Calculated properties

CoSi [P213], interstitial I, most stable site, I takes a site of Si and pushes that atom out, I next to 6 Co and 7 Si, one Si atom moved from its own site to a site of Co, host Co displaced off the lattice sites, I taken from I2 gas | PBEsol on rescaled r2SCAN geometries (remark: not checked against measurements; the small cell strains the interstitial, raising its energy) | solution energy (without zero-point energy): 11.12 eV | solution energy (with zero-point energy from r2SCAN): 11.14 eV
wurtzite BeO [P63mc], Bi on Be's site | DD-RSH-CAM (remark: spin-orbit coupling matters here, and is left out; an unsure finite-size correction; the host's gap may be too wide) | transition level above valence band (-3/-5): 10.47 eV | transition level below conduction band (-3/-5): 1.20 eV
adsorbate-free MgO(100), ordered monolayer of the phosphonic acid C6H7O3P (R-PO(OH)2 → RPO3H* + H*, R = phenyl, H* on a surface anion) | rev-vdW-DF2 (remark: this kind of calculation missed its lab check; at one density or more, protons moved, so the layer isn't quite the equation's product; at one density or more, the molecules pull a cation off the surface, and may etch it) | packing density with the lowest energy per molecule (out of 3.25, 3.79 and 4.55): 4.55 molecules/nm²
TaSi2 [P6222], Be on Ta's site | optB86b-vdW on r2SCAN geometries (remark: not checked against measurements) | solution energy (against bulk Be and bulk Ta): 3.33 eV
polar orthorhombic (Pca21) ZrO2 with Ca on 3.12% of the cation sites and Nb on 6.25% of the cation sites, stress-free, one quasi-random Zr29Nb2CaO64 cell, lowest unconstrained path found for polarization reversal in 32 formula units | r²SCAN (remark: not checked against measurements) | switching barrier: 29.3 meV per formula unit
a-Ga-Zn-O (cation ratio Ga:Zn = 5:1), O atom (bonded to 3 Ga; 3.87 Å from the defect) at interstitial H (charge +1; as a hydroxyl; nearest metals Ga at 2.3 Å, Ga at 2.4 Å, Ga at 2.6 Å, Zn at 2.6 Å and Ga at 3.1 Å) | LAK on r2SCAN geometries (remark: such values missed their lab check; a learned potential made the glass) | quadrupole coupling C_Q of ¹⁷O: 5.04 MHz
w-AlN, titanium on the aluminum site (Ti_Al), charge 0, spin 1/2, about Cs symmetry, nucleus: Al with 4 N at 1.88 to 1.90 Å, 3.03 Å from the atom with the most spin, mean of 2 alike | r2SCAN on HSE06 geometries | quadrupole coupling eQVzz/h of ²⁷Al: -1.77 MHz | net spin on the atom (in its Voronoi cell): 0.005 electrons
bare Rh(111), Cl atom (in Cl4W; bonded to W) of the adsorbed product of the step WCl5 → WCl4* + Cl*, coverage 1.01 per nm² | RPBE ΔSCF on r2SCAN+rVV10 geometries (remark: not checked against measurements; the product may have lower forms) | core-level Cl 2p3/2 binding-energy shift (relative to Cl bonded to H in gaseous HCl, after adding the adsorbate-free surface's work function): -4.14 eV
the sublimation Ga2(NHtBu)2(NMe2)4(s) → Ga2(NHtBu)2(NMe2)4(g), molecular crystal, space group P21/c, 2 formula units per primitive cell, hypothetical packing copied from the Al analogue | r2SCAN-D4//rev-vdW-DF2 (remark: the same calculation in rev-vdW-DF2 missed its lab check on differences between like compounds) | static sublimation energy (no vibrations): 127.2 kJ/mol | sublimation enthalpy at 298 K (estimated as the static energy minus 2RT): 122.2 kJ/mol | D4 dispersion part of the static sublimation energy: 86.8 kJ/mol
gaseous C2F5, name: pentafluoroethyl radical | G0W0@ωB97X-D3(BJ)//ωB97X-D3(BJ) (remark: not checked against measurements) | binding energy of occupied level 7 (counted from the highest, with levels of like energy grouped): 17.6 eV | binding energy of occupied level 8 (counted from the highest, with levels of like energy grouped): 18.1 eV | binding energy of occupied level 9 (counted from the highest, with levels of like energy grouped): 18.6 eV | binding energy of occupied level 10 (counted from the highest, with levels of like energy grouped): 19.5 eV | binding energy of occupied level 11 (counted from the highest, with levels of like energy grouped): 20.4 eV | binding energy of occupied level 12 (counted from the highest, with levels of like energy grouped): 21.3 eV
antipolar orthorhombic (Pbca) HfO2 doped with 12.5 cat.% Ti, clamped to the polar phase's (111) plane at -2% biaxial strain, in its own lowest orientation, one quasi-random Hf28Ti4O64 cell | GGA-PBEsol (remark: not checked against measurements) | shortest edge of the pseudocubic cell: 4.921 Å | middle edge of the pseudocubic cell: 4.981 Å | longest edge of the pseudocubic cell: 5.155 Å
the reaction NH3* + I* → NH2* + HI* on Mo(321) precovered with 6.3 I per nm², 1.11 nm² cell | harmonic transition-state theory on r2SCAN+rVV10//rev-vdW-DF2 (remark: the same calculation in rev-vdW-DF2 missed its lab check on clean surfaces' barriers; an adsorbed state may be short-lived) | log10 of the backward rate constant in s⁻¹ (300 °C, per site at unit coverages): 6.0
4H-SiC, pair made of nitrogen on the carbon site and chlorine on the carbon site (N_C–Cl_C), 4H polytype, charge -1, spin 1/2, on the hexagonal site of C and the hexagonal site of C, about C1 symmetry, nucleus: Cl with 2 Si at 2.14 to 2.43 Å, part of the defect, 2.43 Å from the atom with the most spin | HSE (remark: the isotropic part lacks core polarization; in a test radical the isotropic part was over 25% off the all-electron value) | principal ³⁵Cl hyperfine value (smallest in size): 38.3 MHz | principal ³⁵Cl hyperfine value (middle in size): 38.4 MHz | principal ³⁵Cl hyperfine value (largest in size): 47.6 MHz
Si2H6 adsorbed on Si-terminated tetragonal MoSi2(112) precovered with 6.5 Br per nm², 1.24 nm² cell | rev-vdW-DF2 (remark: the surface itself rearranges; the layer has a lower arrangement that the search missed) | longest Si-H bond length within the adsorbate: 1.50 Å | Si-Si bond length within the adsorbate: 2.35 Å
gaseous MoO2Br2, name: dibromodioxomolybdenum | G0W0@ωB97X-D3(BJ)//ωB97X-D3(BJ) (remark: not checked against measurements) | binding energy of occupied level 13 (counted from the highest, with levels of like energy grouped): 29.0 eV
reactant complex of the gas-phase protolysis WHCp2(OH) + H2O → WCp2(OH)2 + H2, singlet | ωB97X-D3(BJ) | entropy at 298 K and 1 bar relative to the separated reactants: -125.3 J/(mol K) | total Hirshfeld charge on the first reactant's atoms: 0.11 e
hydroxylated monoclinic ZrO2(-111), with 4.5 bridging OH per nm², C atom (bonded to H, O and C, and to O of the surface) of intact adsorbed MeCHO, coverage 0.75 per nm² | r2SCAN on r2SCAN+rVV10 geometries (remark: a bond of the surface opens) | Bader charge of C (ground state): 1.05 e | Bader charge of C (with the core hole, counting its charge): -0.05 e | adsorbate's gain of Bader electrons with the core hole (which overstates the charge transfer): 0.58
cubic Sc2O3 [Ia-3], Al on Sc's site next to a vacancy of Sc, charge 0, C1 symmetry, local vibrational mode: the highest of 2 found about its light atoms, mainly a stretch of O-O | r²SCAN (remark: its lab check passed, but had no case like this) | isotope shift of the harmonic wavenumber (¹⁸O in place of ¹⁶O at the defect's O): -32.5 cm-1 | isotope shift of the harmonic wavenumber (¹⁸O in place of ¹⁶O at an O 1.33 Å from the defect's O): -32.3 cm-1
InGaZnO4 in the R3m structure with 11.1% Sb occupancy of the Zn positions (dopant density 1.4×10²¹ cm⁻³), crystal with Ga and Zn in separate layers, periodic array of neutral dopants, at the undoped r2SCAN lattice, site symmetry m, no spin-orbit coupling | LAK on r2SCAN geometries (remark: the same calculation in HSE06 missed its lab check; another form is close in energy, and other methods may prefer it) | optical effective mass along c (undoped host with as many electrons in rigid bands): 0.518 m_e | optical effective mass perpendicular to c (undoped host with as many electrons in rigid bands): 0.444 m_e
reaction Ru(C6H6)(chd)* → Ru(cyclo[CCHCHCHCHCH])(chd)* + H* on Al-terminated RuAl(100) precovered with 6.2 CH3 per nm², 1.61 nm² cell, chd: 1,3-cyclohexadiene | RPBE//rev-vdW-DF2 (remark: the barrier may be too high, as the path starts above the reactants' lowest state; it binds differently on the clean surface) | energy of the transition state less that on the clean surface, both relative to the gas: 2.73 eV
H/Ge(100)-(2×1) with H-Ge-Ge-H dimers, etch step (*Ge)2(*GeH)GeH + F2(g) → (*Ge)(*GeH)GeHF + *GeF (F2 breaking the Ge-Ge back bond), 1.28 nm² cell | HSE06-D3(BJ)//r2SCAN+rVV10 (remark: its k-points omit Γ, so the gap may be too wide) | calculated gap of the thin slab with its surface states (before the step): 1.75 eV | highest occupied level of the slab (before the step, relative to vacuum): -5.11 eV | lowest unoccupied level of the slab (before the step, relative to vacuum): -3.36 eV | calculated gap of the thin slab with its surface states (after the step, with any gaseous product gone): 1.80 eV | highest occupied level of the slab (after the step, with any gaseous product gone, relative to vacuum): -5.50 eV | lowest unoccupied level of the slab (after the step, with any gaseous product gone, relative to vacuum): -3.69 eV
a shorted capacitor of wurtzite AlN (0001) between RuAl(110) electrodes, 8 cation planes thick, CsCl-type RuAl strained to fit the film, abrupt single-domain model, polarized from bottom to top, with one N vacancy in the outermost layer at the top interface, one per 83 Å², neutral cell | LDA on r2SCAN+rVV10 geometries (remark: not checked against measurements; the electrode is strained by up to 6.2%; an electrode reconstructed) | vacancy formation energy (relative to N2 at 0 K, uncorrected): 3.19 eV
rutile GeO2, pair made of an oxygen monovacancy and gallium on the germanium site (V_O–Ga_Ge), charge 0, spin 1/2, about Cs symmetry, nucleus: Ge with 6 O at 1.88 to 1.90 Å, 3.41 Å from the atom with the most spin | PBEsol on HSE06 geometries (remark: this charge is never the stable one) | quadrupole coupling eQVzz/h of ⁷³Ge: 12.5 MHz | net spin on the atom (in its Voronoi cell): 0.019 electrons
amorphous InGaZnO4 of low density (5.53 g/cm³), 12 O atoms (those within 4 Å of the defect) at interstitial H (charge -1; as H on metal; nearest metals Ga at 1.5 Å, Ga at 2.7 Å, Ga at 2.8 Å, Ga at 3.2 Å and Zn at 3.3 Å) | r²SCAN (remark: not checked against measurements; a learned potential made the glass; usually not the lowest form at this charge; includes a lasting rearrangement of the glass; without the cell's charged background, about 0.2 eV higher per unit of positive charge) | mean initial-state O 1s binding-energy shift (relative to the same atoms without the defect): -0.27 eV